DFT results

Within DD-RSH-CAM, monoclinic CsRbCdBe₂O₄ (space group Cm) is found to have a calculated electronic band gap of 5.60 eV.
Within DFT (r2SCAN), TiRuNiAl (space group F-43m) (on the lattice of TiFeNiAl) is found to have a calculated electronic band gap of 0.00 eV.
Within CAM-B3LYP+SOC, monoclinic LaSc₅O₉ (space group Cm) (-2.4% uniaxial strain along [010], other dimensions held) is found to have a calculated electronic band gap of 7.86 eV.
Within hybrid DFT (HSE06), tetragonal LaPtGaN (space group P4/nmm) is found to have a calculated electronic band gap of 0.00 eV.
Zr3Co4Ge4 (space group Immm) was studied in r²SCAN+rVV10, where its calculated electronic band gap equals 0.00 eV.
tetragonal Pb₄ZnS₅ (space group I4̄m2) was studied in PBEsol+U, where its calculated electronic band gap equals 0.32 eV.
Within EV93, rhombohedral TlAg₂InCl₆ (space group R3̄) is found to have a calculated electronic band gap of 2.78 eV.
Within r²SCAN+SOC, rhombohedral Hg₄SSeTe₂ (space group R3m) is found to have a calculated electronic band gap of 0.00 eV.